Calculated properties

Task: estimate the r2SCAN meta-GGA result for a Zn atom (neighbours O at 1.94, 2.04 and 2.06 Å; nearest metal Ga at 2.76 Å; 1.94 Å from the defect) at an O vacancy (charge +1; the missing O was bonded to 1 Ga and 2 Zn; nearest metals Ga at 1.6 Å, Zn at 1.9 Å, Ga at 3.0 Å, Zn at 3.2 Å and Ga at 3.7 Å) in InGaZnO4 in a low-density amorphous state at 5.53 g/cm³ (remark: not checked against measurements; a learned potential made the glass; the isotropic part lacks core polarization; this form is never the stable one in HSE06).
Answer: contact hyperfine coupling to the Zn-67 nucleus 331 MHz, smallest-magnitude principal value of the ⁶⁷Zn hyperfine tensor 320 MHz, intermediate-magnitude principal component of the zinc-67 hyperfine interaction 322 MHz and largest-magnitude principal value of the ⁶⁷Zn hyperfine tensor 351 MHz

Q: What does LAK on r2SCAN geometries give for a Zn atom (neighbours O at 1.92, 1.93 and 1.99 Å; H at 1.73 Å; nearest metal Zn at 2.88 Å; 1.73 Å from the defect) at interstitial H (charge 0; as H on metal; nearest metals Zn at 1.7 Å, Zn at 1.7 Å, Zn at 2.8 Å, Zn at 3.0 Å and Zn at 3.1 Å) in amorphous InGaZnO_x (In/Ga/Zn molar ratio 1/3/6) (remark: a learned potential made the glass; the structure isn't a minimum in HSE06; the isotropic part lacks core polarization; this form is never the stable one in HSE06)?
A: The contact hyperfine coupling to the Zn-67 nucleus is -23.3 MHz, the smallest-magnitude principal value of the ⁶⁷Zn hyperfine tensor is -12.7 MHz, the intermediate-magnitude principal component of the zinc-67 hyperfine interaction is -26.8 MHz and the largest-magnitude principal value of the ⁶⁷Zn hyperfine tensor is -30.4 MHz.